otherwise H-covered Si(110), band of the Si-H stretch of SiH bonded to three Si (one mode per cell) beside the reacting site before the step H2O(g) → OH* + H* (at two bonded surface atoms (bare Si and bare Si)), 1.3 nm² cell
functional: GGA-PBEsol
mean bond distance of the stretching bonds: 1.509 angstrom

an antiparallel bilayer of H-WTe2 in AbA CbC stacking, sites lettered from the bottom, anions in capitals
functional: rev-vdW-DF2
remark: not checked against measurements
VBM energy with the top-side vacuum level set to zero: -4.910 eV
conduction-band minimum (CBM) measured from the upper-surface vacuum level: -3.785 eV

GeO₂/Ge(001) interface with a nearby oxygen vacancy, 2.1 Å into the amorphous GeO2 from interface 1, total charge 0, reaction: Ge-Ge + HF → Ge-F + H-Ge
functional: HISS
remark: one path at one site in one model; the reactants have a lower arrangement; not checked against measurements
energy change from the isolated neutral site and gaseous HF to the initial state: -0.07 eV

amorphous-phase CaMgSi₂O₆, one H2O molecule, guest in the most stable position of one cell, its centre 1.84 Å from the nearest atom of the empty glass, nearest guest–host pair H–O at 1.55 Å
functional: rev-vdW-DF2 on r2SCAN+rVV10 geometries
remark: not checked against measurements; a learned potential made the glass; bonds of the glass change; for the intact gas, which may also react with the glass
solution energy E_sol (gas-phase reference, negative = bound): -1.19 eV